* Mo$_2$Mn$_3$Si (R$\bar{3}$m): DFT-r2SCAN modulus of rigidity (G) 126 GPa, modulus of elasticity 304 GPa, Poisson ratio (ν) 0.20, density 8.09 g/cm3, B 171 GPa, universal elastic anisotropy index 0.04
* SrGaGe (P6$_3$/mmc): DFT-r2SCAN ΔH$_f$ -0.64 eV per atom
* La4Ag2AuIn (R-3m): DFT-r2SCAN (remark: metallic, and in good metals electrons carry most of the heat) ratio of bulk to shear moduli (K/G) 3.81, longitudinal wave velocity 3.13 km/s, shear sound velocity 1.38 km/s, average elastic wave velocity v$_m$ 1.56 km/s, Debye temperature θ$_D$ 152 K, minimum phonon thermal conductivity 0.35 W m-1 K-1
* Na$_2$NdYSe$_4$ (P2/m): r²SCAN+rVV10 hole eff. mass (2° from a) 0.88 m0, effective mass of holes in the b direction 0.89 m0, valence-band hole effective mass at an angle of 2° to the reciprocal axis c* 1.3 m0